Computed values

Measurements on Mg2Pb (Fm-3m) find a melting point of 550 °C (cubic). When antifluorite magnesium plumbide is calculated with DFT-r2SCAN, the Tm is 863.4 K.